{"compound": "gaseous CF3NO", "system": "name: trifluoronitrosomethane", "method": "r2SCAN-D4//ωB97X-D3(BJ)", "remark": "this method's mean absolute error is over its lab check's limit", "vertical ionization energy [eV]": 10.61, "adiabatic electron affinity [eV]": 1.96}
{"compound": "gaseous CoBr2", "system": "name: cobalt dibromide", "method": "CCSD(T)//ωB97X-D3(BJ)", "remark": "not checked against measurements", "vertical ionization energy [eV]": 10.22, "vertical electron affinity [eV]": 2.59, "adiabatic electron affinity [eV]": 2.62, "anion vertical detachment energy [eV]": 2.73}
{"compound": "gaseous Mn(CO)4", "system": "name: tetracarbonylmanganese", "method": "ωB97M-V//ωB97X-D3(BJ)", "remark": "not checked against measurements; far from the other functionals; a ground state's spin is unsure", "vertical ionization energy [eV]": 7.14}
{"compound": "gaseous SiCl3(OiPr)", "system": "name: trichloro(isopropoxy)silane", "method": "ωB97M-V//ωB97X-D3(BJ)", "remark": "not checked against measurements", "vertical ionization energy [eV]": 10.91, "adiabatic ionization energy [eV]": 10.10, "adiabatic electron affinity [eV]": 0.32, "anion vertical detachment energy [eV]": 2.51}
{"compound": "gaseous GeFBr", "system": "name: bromofluorogermylene", "method": "CCSD(T)//ωB97X-D3(BJ)", "vertical ionization energy [eV]": 10.61}
{"compound": "gaseous H2NO", "system": "name: aminoxyl radical", "method": "PBE0-D3(BJ)//ωB97X-D3(BJ)", "remark": "not checked against measurements", "vertical ionization energy [eV]": 9.84, "adiabatic ionization energy [eV]": 9.36, "adiabatic electron affinity [eV]": -0.10, "anion vertical detachment energy [eV]": 0.53}
{"compound": "gaseous CaCl", "system": "name: calcium monochloride", "method": "r2SCAN-D4//ωB97X-D3(BJ)", "remark": "not checked against measurements", "vertical ionization energy [eV]": 5.93, "adiabatic ionization energy [eV]": 5.87, "vertical electron affinity [eV]": 0.98, "adiabatic electron affinity [eV]": 1.02, "anion vertical detachment energy [eV]": 1.06}
{"compound": "gaseous SiMeBr2", "system": "name: dibromo(methyl)silicon", "method": "CCSD(T)//ωB97X-D3(BJ)", "remark": "not checked against measurements", "vertical ionization energy [eV]": 8.23, "adiabatic ionization energy [eV]": 7.15, "vertical electron affinity [eV]": 1.53, "adiabatic electron affinity [eV]": 2.44, "anion vertical detachment energy [eV]": 3.17}